Simulation summary

Q: What does hybrid DFT (HSE06) give for NiAu2Si (I4/mmm)?
A: The lowest zone-center optical phonon frequency (negative if imaginary) is -81.35 cm⁻¹.

Q: What does DFT-PBEsol give for Si5C3Ge2 (I-4m2) (+1.6% biaxial strain in the (001) plane)?
A: The lowest zone-center optical phonon frequency (negative if imaginary) is 73.11 cm⁻¹.

Task: estimate the SevenNet-l3i5 (machine-learned potential) result for Pb5CdS6 (lead cadmium sulfide) (P-3m1, No. 164).
Answer: lowest zone-center optical phonon frequency (negative if imaginary) 24.16 cm⁻¹

Task: estimate the DFT (LDA) result for the Nb-Pd-Al compound NbPd2Al (P4/mmm, No. 123) (at a pressure of 8 GPa).
Answer: lowest zone-center optical phonon frequency (negative if imaginary) 128.1 cm⁻¹

Task: estimate the DFT (r2SCAN) result for chi-WCo3 (-3% isotropic strain within the (10-10) plane).
Answer: lowest zone-center optical phonon frequency (negative if imaginary) 102.8 cm⁻¹

Task: estimate the hybrid DFT (HSE06) result for NaLiSrBr4 (sodium lithium strontium bromide) (Cm, No. 8).
Answer: lowest zone-center optical phonon frequency (negative if imaginary) 35.63 cm⁻¹

Task: estimate the r2SCAN+D3(BJ) result for AlSiS (R-3m, No. 166) (at a pressure of 1 GPa).
Answer: lowest zone-center optical phonon frequency (negative if imaginary) 80.50 cm⁻¹, isotropic average of the lattice thermal conductivity tensor at 300 K 29.61 W/(m·K), in-plane (⊥ c) lattice thermal conductivity at 300 K 41.63 W/(m·K), κ_L along the c axis at 300 K 5.570 W/(m·K) and mean κ_lat of the monoisotopic crystal at T = 300 K 30.29 W/(m·K)

Task: estimate the PET-OMat-S+D3(BJ) (machine-learned potential) result for KLi2LaP2 (P-3m1).
Answer: lowest zone-center optical phonon frequency (negative if imaginary) 93.68 cm⁻¹